fluorite ceria, interstitial Mg (Mg<sub>i</sub>), under the most favorable growth conditions for the defect | r²SCAN with HSE06 band edges (remark: further charges may be stable) | formation energy with the Fermi level at midgap: 0.92 eV
SiAsTe<sub>3</sub> (space group R-3, rhombohedral), Br substitutional on Te (Br<sub>Te</sub>), under the most favorable growth conditions for the defect | r²SCAN+rVV10 with HSE06 band edges (remark: further charges may be stable) | formation energy with the Fermi level at midgap: 0.80 eV